AuWZr₂ in No. 225 by DFT-PBEsol => lowest optical phonon at the zone centre (negative if imaginary) 115.2 cm⁻¹
NbPd₄ in No. 87 by DFT-HSE06 => lowest optical phonon at the zone centre (negative if imaginary) 129.5 cm⁻¹
phi-AgIn2 in I4/mcm by DFT (LDA) => lowest optical phonon at the zone centre (negative if imaginary) 53.54 cm⁻¹
Ge₆SSeTe₄ in No. 156, (0001)-plane biaxial strain: -3% by r2SCAN+rVV10 => lowest optical phonon at the zone centre (negative if imaginary) 32.09 cm⁻¹
ordered AlAs₀.₅Sb₀.₅ in No. 166 by PET-OMAD-S (machine-learned potential) => lowest optical phonon at the zone centre (negative if imaginary) 87.35 cm⁻¹
C₄Mo₃Zr in No. 139 by SevenNet-l3i5 (machine-learned potential) => lowest optical phonon at the zone centre (negative if imaginary) -103.6 cm⁻¹
Al₂Ni₅ in No. 166 by DFT-PBEsol => lowest optical phonon at the zone centre (negative if imaginary) 130.0 cm⁻¹
AlFeNiTi in No. 216 by DFT-PBEsol => lowest optical phonon at the zone centre (negative if imaginary) 220.6 cm⁻¹
MnCo2Sn3 in Cmmm, +1% biaxial strain in the (100) plane by DFT-PBEsol => lowest optical phonon at the zone centre (negative if imaginary) 86.99 cm⁻¹
Cu₃Sn in No. 221 by optB88-vdW => lowest optical phonon at the zone centre (negative if imaginary) 88.70 cm⁻¹
LuTaO4 in I41/a by SevenNet-0+D3(BJ) (machine-learned potential) => lowest optical phonon at the zone centre (negative if imaginary) 71.00 cm⁻¹
AgIn₄LaMg in No. 123 by DFT-PBEsol => lowest optical phonon at the zone centre (negative if imaginary) 58.02 cm⁻¹
As₄MgPb₂Zn in No. 82 by DFT-r2SCAN => lowest optical phonon at the zone centre (negative if imaginary) 48.82 cm⁻¹
FeB2 in Pnma, at 10 GPa by DFT-r2SCAN => lowest optical phonon at the zone centre (negative if imaginary) 262.1 cm⁻¹, mean lattice thermal conductivity at 300 K 63.61 W/(m K), mean lattice thermal conductivity at 300 K with a single isotope of each element 66.80 W/(m K)
ordered Ga₀.₂₅In₀.₇₅As in No. 164 by DFT-r2SCAN => lowest optical phonon at the zone centre (negative if imaginary) 37.37 cm⁻¹
CuTa in No. 187 by vdW-DF => lowest optical phonon at the zone centre (negative if imaginary) 95.99 cm⁻¹